## TlAcI (space group R-3m), temperature: 300 K
r²SCAN+rVV10 results
a-axis κ_ph within one 100 nm crystallite: 1.9 W/mK
κ_L ∥ b (within one 100 nm grain): 1.9 W/mK
grain-interior phonon thermal conductivity parallel to c at 100 nm grain size: 0.40 W/mK

## AlGeSe3 (space group P-31m), temperature: 300 K
r²SCAN+rVV10 results
median v_g (heat carriers, highest-κ direction): 2.5 km s⁻¹
κ-weighted median phonon lifetime for transport along the most conductive direction: 19 ps

## GeAs2Se4 (space group R-3m), electrons
HSE06 + SOC results
maximum S²σ/τ at 300 K: 19 ×10¹⁰ W/(m K² s)
maximum S²σ/τ at 600 K: 68 ×10¹⁰ W/(m K² s)
maximum S²σ/τ at 900 K: 120 ×10¹⁰ W/(m K² s)

## Sr5CaSe6 (space group C2/m), conduction-band electrons
HSE06 + SOC results
Seebeck coefficient S at T = 600 K and doping concentration 1e+18 cm⁻³: -575 μV K⁻¹
Seebeck coefficient S at T = 600 K and doping concentration 1e+19 cm⁻³: -378 μV K⁻¹
Seebeck coefficient S at T = 600 K and doping concentration 1e+20 cm⁻³: -190 μV K⁻¹
Seebeck coefficient S at T = 600 K and doping concentration 1e+21 cm⁻³: -53 μV K⁻¹

## Ba2YInSe5 (space group Cmc21)
r²SCAN+rVV10 and r²SCAN results
electron polaron coupling constant α: 1.12
polaronic binding energy of a conduction electron: 25 meV
electron polaron effective mass: 0.30 m0
dimensionless Fröhlich hole–phonon coupling constant: 2.06
hole polaron stabilization energy: 47 meV
hole-polaron mass m_pol: 1.3 m0

## Zr2FeNiSb2 (space group R3m), at 300 K
r2SCAN results
heat-carrier mean free path (median): 45 nm
median v_g (heat carriers): 3.0 km s⁻¹
κ-weighted median phonon relaxation time: 14 ps

## CuCrGeS4 (space group Imma)
r2SCAN results
average phonon frequency of the Cu atoms: 131 cm-1
average phonon frequency of the Cr atoms: 243 cm-1
average phonon frequency of the Ge atoms: 167 cm-1
average phonon frequency of the S atoms: 278 cm-1

## V2MoO8 (space group C2/m), conduction-band electrons
r²SCAN + SOC results
remark: The undoped crystal's own electrons and holes change the coefficient by 10 μV/K or more up to 10¹⁹ per cm³ at 300 K, up to 10¹⁹ at 600 K and up to 10²⁰ at 900 K, and the second set's often at heavier doping and lower temperature too. Those values hang on the gap, and on giving electrons and holes the same relaxation time. r2SCAN usually makes a gap too narrow. HSE06 gives these bands a gap of 0.82 eV
maximum S²σ/τ at 300 K: 5.5 ×10¹⁰ W/(m K² s)
maximum S²σ/τ at 600 K: 7.9 ×10¹⁰ W/(m K² s)
maximum S²σ/τ at 900 K: 9.1 ×10¹⁰ W/(m K² s)